First-principles data

[DFT (r2SCAN)] Al in Fm-3m, No. 225, under (001)[110] shear, all other stress components relaxed (remark: past the first instability in r2SCAN): interatomic distance of the Al-Al neighbours stretched most by the load at 21% strain in shear = 3.110 Å, interatomic distance of the Al-Al neighbours stretched most by the load at 22.5% strain in shear = 3.135 Å, interatomic distance of the Al-Al neighbours stretched most by the load at 24.5% strain in shear = 3.170 Å, interatomic distance of the Al-Al neighbours stretched most by the load at 28% strain in shear = 3.231 Å